rhombohedral Ba3Sc4O9 in R-3
functional: GW (G0W0 from PBEsol)
computed band gap: 5.34 eV